Crystal & Space group & Case & Method & Remark & Result \\
\hline
Fe6Co5Ni intermetallic & - & (10-10)-oriented film, t_film ≈ 10 Å, surface ∥ parent {211}_cubic, outermost Fe → Mo & PBEsol & doubtful: the cells may differ in a second way, such as a distortion that only some of them made, so their differences needn't come from the stated change & WF 4.32 eV \\
InMnGaF6 & P312 & (11-20) surface, 8.1 Å film & r²SCAN+rVV10 & - & valence band maximum below the vacuum level 5.95 eV \\
PbZrO3 (lead zirconium oxide) & #14 & N_O defect (next to 3 Zr), on 1 of 24 sublattice sites & r2SCAN & - & a-axis length 7.112 Å; length of lattice vector b 5.580 Å; unit cell dimension c 7.696 Å; doped-site bond distance d_avg, averaged over the 3 nearest neighbours 2.204 Å; atomic volume change ΔΩ/Ω0 0.625 % \\
Pt5Al3 intermetallic & #55 & Ni_Al defect (next to 2 Al and 10 Pt), on 1 of 12 sublattice sites & r²SCAN+rVV10 & doubtful: the average over energy may be far from the value at the Fermi level itself, and can even change the other way & DOS near EF (about ±0.4 eV) 0.337 states/eV per atom \\
PtPdZn4 intermetallic & - & (100)-oriented film, film thickness ~8 Å, plane indexed on the ordered lattice, Cd replacing the outermost Zn atoms & PBEsol & - & DOS near EF (about ±0.2 eV) 0.345 states/eV per atom \\
WMnFe4 & F-43m & - & N12 & - & DOS near EF (about ±0.4 eV) 1.282 states/eV per atom; near-EF spin polarization -12.65 %; highest spin magnetic moment among all atomic sites 2.829 Bohr magnetons \\
Ga2InBP4 & #6 & - & r²SCAN+D3(BJ) & doubtful: it includes the strain energy of another functional's geometry & ΔEf -0.29 eV/atom \\
HgPb2O2Cl2 & #12 & two-dimensional crystal, 2-layer & GAM & - & electron affinity 3.13 eV \\
Mg4PdBi intermetallic & #15 & - & HSE06 & doubtful: it includes the strain energy of another functional's geometry & ΔEf -0.42 eV/atom \\
Pb3SnS4 (lead tin sulfide) & #11 & (010) face, film 4.1 angstroms in thickness & SCAN+rVV10 & - & valence band maximum below the vacuum level 4.99 eV \\
Sr2CaZn9 intermetallic & #12 & (100) face, film 9.0 angstroms in thickness & PBEsol & doubtful & DOS near EF (about ±0.2 eV) 0.559 states/eV per atom \\
Y2Fe2Ga intermetallic & #10 & - & PBEsol & - & volume per atom 18.7 Å³/atom \\
Mo4Pt3Ag intermetallic & #35 & - & LDA & - & DOS near EF (about ±0.4 eV) 0.696 states/eV per atom \\
Bi2O2S & Pnnm & (100) surface, 7.6 Å film & HSE06 & - & average nearest-neighbor distance ⟨dNN⟩ 2.254 Å; slab thickness d between the centres of the outermost atoms 6.138 Å; minimum nearest-neighbour distance 2.074 Å \\
Ca2CuO3 (calcium copper oxide) & #71 & Cl_O defect (next to 2 Cu), on 1 of 15 sublattice sites & r2SCAN & - & substitutional energy 3.10 eV \\
Y3NiCu2Al3 intermetallic & #189 & (10-10) face, film 18.0 angstroms in thickness & HSE06 & - & computed band gap 0.00 eV \\
Z-phase CrNbN & - & In_Cr defect, on 1 of 8 sublattice sites & r²SCAN+rVV10 & - & substitutional energy 2.38 eV \\
NiTaO4 (nickel tantalum oxide) & #109 & - & HSE06 & - & computed band gap 2.38 eV \\
BaCaZn intermetallic & #12 & (010) face, film 4.4 angstroms in thickness & r2SCAN & - & surface energy per unit area 0.47 J/m2 \\
Mg3IrZn8 intermetallic & #156 & V_Zn^× defect (site 3 of 4), vs. pure elements, 36 atoms/cell & PBEsol & - & E_f 0.37 eV \\
Hf3Zr4N7 & R3 & O substituting for N (site 2 of 3), 1 in 14 & PBEsol & doubtful & substitutional energy -1.28 eV \\
SrSn5Te6 (strontium tin telluride) & #12 & (010) face, film 13.5 angstroms in thickness & PBEsol & - & electron affinity 4.34 eV \\
ordered Hg0.5Zn0.5S & - & (110)-oriented film, film thickness ~8 Å, plane indexed on the ordered lattice, Se replacing the outermost S atoms & HSE06 & - & computed band gap 2.38 eV \\
Ca4Ag3PdZn2 intermetallic & #5 & - & r2SCAN & - & DOS near EF (about ±0.4 eV) 0.506 states/eV per atom; energy relative to the composition-weighted average of Ca2Pd2Zn and Ca2Ag2Zn in their Immm forms 7.005 meV atom⁻¹ \\
SrYAuSe3 (strontium yttrium gold selenide) & #11 & (010) face, film 8.2 angstroms in thickness & PBEsol & - & electron affinity 3.76 eV \\
ordered Ga0.2Al0.8N & #71 & - & HSE06 & - & ΔEf -1.09 eV/atom \\
CuAuK4AsP & #8 & - & AM05+U & - & computed band gap 1.20 eV \\
Ta4MoS10 (tantalum molybdenum sulfide) & #160 & vanadium incorporated on the Ta sublattice (site 4 of 4), dopant: V, 25% & rVV10 & - & DOS near EF (about ±0.4 eV) 0.491 states/eV per atom; near-EF spin polarization -8.54 %; total spin moment ms of the cell 0.903 Bohr magnetons; highest spin magnetic moment among all atomic sites 0.837 Bohr magnetons \\
Ti2Ta4Nb intermetallic & #2 & (010) face, film 18.3 angstroms in thickness & r²SCAN+D3(BJ)-ATM & - & WF 4.04 eV \\
Bi8O8TeS3 & #12 & - & r2SCAN & - & ΔEf -1.03 eV/atom \\
L12 Rh3V & - & La_V defect, on 1 of 8 sublattice sites & PBEsol & - & substitutional energy 0.88 eV \\
ordered Al0.5Ga0.5P0.5As0.5 & #119 & - & WC & - & computed band gap 0.00 eV \\